First-principles data

According to BEEF-vdW, Li2MgHgN2 (space group #160) has a Voigt–Reuss–Hill shear modulus of 48.68 GPa, a VRH Young's modulus of 122.0 GPa, an elastic tensor component C11 of 146.6 GPa, an elastic tensor component C12 of 36.19 GPa, an elastic tensor component C13 of 63.67 GPa and an elastic tensor component C33 of 121.2 GPa.
According to LDA, NaRhS2 (space group #166) has a minimum optical phonon frequency ω_min at the Γ point (imaginary modes negative) of 133.4 cm-1.